Simulation summary

We ran r2SCAN+rVV10 on Pd4PbSb2As (Imm2) and found that its volume is 19.8 Å³/atom.
We ran DFT (r2SCAN) on MgZnSi2O6 orthopyroxene and found that its magnetic moment is 0.00 μB/atom.
We ran phonons alone in PBEsol, at 300 K on Sc2Os (I4/mmm) and found that its mean free path of electrons at 300 K is 18.2 nm.
When BaAu4In4 intermetallic (No. 97) is calculated with DFT (r2SCAN), the volume is 26.5 Å³/atom.
When Ga-III (No. 139) (nonmagnetic calculation) is calculated with DFT (r2SCAN), the formation energy is 0.14 eV/atom.
We ran DFT (r2SCAN) on the sodium barium nickel germanide NaBaNiGe (No. 63) and found that its formation energy is -0.37 eV/atom.
When the magnesium mercury cadmium telluride MgHg2Cd2Te5 (No. 119) is calculated with DFT (r2SCAN), the magnetic moment is 0.00 μB/atom.
When Ba2Mn2SbAsF2 (No. 51) is calculated with hybrid DFT (HSE06), the calculated band gap is 1.73 eV.